First-principles data

HfTi$_2$Al$_2$ (space group P4/mbm), (100)-oriented surface, 11.1 Å film | r2SCAN | surface energy per unit area 2.13 J/m^2
La$_5$YAs$_6$ (space group C2/m), (010)-oriented surface, 12.8 Å film | HSE06 (remark: doubtful: it includes the strain energy of another functional's geometry) | surface energy per unit area 1.17 J/m^2
Sr$_2$SnSb$_2$ (space group P4/mbm), (100)-oriented surface, 4.1 Å film | MS-B86bl (remark: doubtful: it includes the strain energy of another functional's geometry) | surface energy per unit area 0.52 J/m^2
CsAu2F7 (space group C2/c), (001) surface, 12.6 Å film | PBEsol | surface energy per unit area 0.07 J/m^2
Zr$_4$SiC$_2$P (space group P$\bar{6}$m2), (11$\bar{2}$0)-oriented surface, 8.4 Å film | r2SCAN+SOC (remark: doubtful: it includes the strain energy of another functional's geometry) | surface energy per unit area 1.99 J/m^2
Sc2CuGa2 (space group C2/m), (010) surface, 8.2 Å film | PET-OMat-S (machine-learned potential) | surface energy per unit area 1.41 J/m^2
Ni$_2$AuCu (space group P4mm), (110)-oriented surface, 7.7 Å film | optB86b-vdW (remark: doubtful: it includes the strain energy of another functional's geometry) | surface energy per unit area 1.86 J/m^2
L21 ZrNi$_2$Ga, (110)-oriented surface, 8.5 Å film | r2SCAN+SOC | surface energy per unit area 1.66 J/m^2
SrZrPI (space group R3m), (11$\bar{2}$0)-oriented surface, 6.1 Å film | r2SCAN | surface energy per unit area 0.61 J/m^2
Ti$_3$ZnAl$_2$ (space group P4/mmm), (110)-oriented surface, 7.9 Å film | PET-OMat-S (machine-learned potential) | surface energy per unit area 1.58 J/m^2
YZrAs (space group P4/nmm), (100)-oriented surface, 4.1 Å film | AM05 (remark: doubtful: it includes the strain energy of another functional's geometry) | surface energy per unit area 1.57 J/m^2
AlP$_3$ (space group R$\bar{3}$m), (0001)-oriented surface, 9.1 Å film | PBEsol | surface energy per unit area 0.45 J/m^2